According to vdW-DF2, ruthenocene (RuCp2) on the adsorbate-free Co(0001) surface (coverage 1.19 per nm², intact) (remark: partly dissociated, with a bond stretched by over 18%; at best metastable, as a reacted form is lower in r2SCAN+rVV10) has a shortest bond from adsorbate Ru to surface Co of 2.49 Å.